clean W(110) surface, tetrakis(dimethylamido)zirconium adsorbed on a full inhibitor layer of acetylacetone (enol) (bound by Hacac → C5H7O2* + ½ H2; 2.7 per nm²), less one molecule per cell,, 1.48 nm² cell, gas at 10 Pa / transition-state theory on rev-vdW-DF2//r2SCAN+rVV10 (remark: not checked against measurements; with estimated vibrations) / log10(θ) at adsorption-desorption equilibrium for the intact molecule, 250 °C, reactions ignored -13.6
SiOCH model surface of methylated a-SiO₂ (2.8 Si-CH₃/nm², 1.4 OH/nm²), bis(2,4-dimethylpentadienyl)ruthenium adsorbed on a full inhibitor layer of bis(dimethylamino)dimethylsilane (bound by SiMe2(NMe2)2 + H* → SiC4H12N* + C2H7N; 0.7 per nm²), 1.45 nm² cell, gas at 10 Pa / transition-state theory on r2SCAN+rVV10 (remark: not checked against measurements; one patch of a glass that a learned potential made; the slab may have a lower form; with estimated vibrations) / log10(θ) at adsorption-desorption equilibrium for the intact molecule, 250 °C, reactions ignored -8.9
amorphous Ta₂O₅ film surface with an areal OH density of 4.7/nm², tetrakis(dimethylamido)hafnium adsorbed on a full inhibitor layer of ethanol (bound by EtOH + OH* → C2H5O* + H2O; 4.7 per nm²), 1.27 nm² cell, gas at 10 Pa / transition-state theory on r2SCAN+rVV10 (remark: not checked against measurements; one patch of a glass that a learned potential made; the slab has a lower form; with estimated vibrations) / log10(θ) at adsorption-desorption equilibrium for the intact molecule, 250 °C, reactions ignored -8.6
amorphous Al₂O₃ film surface with an areal OH density of 7.2/nm², H2O adsorbed on a full inhibitor layer of bis(dimethylamino)dimethylsilane (bound by SiMe2(NMe2)2 + H* → SiC4H12N* + C2H7N; 1.8 per nm²), 1.11 nm² cell, gas at 10 Pa / transition-state theory on ωB97M-V//r2SCAN+rVV10 (remark: r2SCAN+rVV10 missed its lab check on layers' densities and losses; one patch of a glass that a learned potential made; the slab has a lower form) / log10(θ) at adsorption-desorption equilibrium for the intact molecule, 250 °C, reactions ignored -4.9